Calculated properties

NiBiSe [P213], (001) surface, 9.2 Å film; optB86b-vdW (remark: doubtful: it includes the strain energy of another functional's geometry); specific surface energy 0.70 J/m^2
Ta$_3$NbC(110) surface [C2/m], t$_{film}$ = 9.4 Å; HSE06 (remark: doubtful: it includes the strain energy of another functional's geometry); specific surface energy 3.35 J/m^2
MnRhCoSi(110) surface [F$\bar{4}$3m], t$_{film}$ = 6.1 Å; PBEsol; specific surface energy 2.11 J/m^2
Al$_5$NP$_3$As(100) surface [Imm2], t$_{film}$ = 5.6 Å; PET-OMat-S (machine-learned potential); specific surface energy 0.88 J/m^2
TiPd$_2$(001) surface [I4/mmm], t$_{film}$ = 12.9 Å; HISS (remark: doubtful: it includes the strain energy of another functional's geometry); specific surface energy 1.81 J/m^2
Hg$_2$ZnS$_3$(010) surface [Cmc2$_1$], t$_{film}$ = 10.5 Å; HSEsol (remark: doubtful: it includes the strain energy of another functional's geometry); specific surface energy 0.30 J/m^2
BeP$_2$(001) surface [C2/c], t$_{film}$ = 11.2 Å; r²SCAN; specific surface energy 1.52 J/m^2
Zr3C2 [R-3m], (11-20) surface, 8.3 Å film; SevenNet-l3i5 (machine-learned potential); specific surface energy 2.21 J/m^2
CrRh$_2$(010) surface [Cmcm], t$_{film}$ = 20.5 Å; PBEsol; specific surface energy 3.16 J/m^2
AgCu5 [Cmmm], (010) surface, 16.4 Å film; SevenNet-l3i5 (machine-learned potential); specific surface energy 1.60 J/m^2
TaV$_5$C$_4$(100) surface [C2/m], t$_{film}$ = 18.4 Å; OFR2 (remark: doubtful: it includes the strain energy of another functional's geometry); specific surface energy 2.51 J/m^2
Pd8ZnIn2 [C2/m], (110) surface, 7.8 Å film; HSE06 (remark: doubtful: it includes the strain energy of another functional's geometry); specific surface energy 1.41 J/m^2
Fe7GaAl4 [P-3m1], (10-10) surface, 7.0 Å film; mBEEF (remark: doubtful: it includes the strain energy of another functional's geometry); specific surface energy 2.12 J/m^2
WPtNi2 [I-4m2], (100) surface, 3.6 Å film; EAM (force field); specific surface energy 2.37 J/m^2
RaCd$_2$Sb$_2$(10$\bar{1}$1) surface [P$\bar{3}$m1], t$_{film}$ = 11.1 Å; r²SCAN+SOC (remark: doubtful: it includes the strain energy of another functional's geometry); specific surface energy 0.30 J/m^2
TiPd$_4$(110) surface [I4/m], t$_{film}$ = 4.4 Å; r²SCAN-L (remark: doubtful: it includes the strain energy of another functional's geometry); specific surface energy 1.74 J/m^2